DFT results

Crystal, Symmetry, Functional, Mean separation ⟨d⟩ between magnesium and its 9 closest neighbors [angstrom], Mean separation ⟨d⟩ between strontium and its 9 closest neighbors [angstrom]
SrMgC4, C2/m, HSE06 hybrid DFT, 2.656, 2.858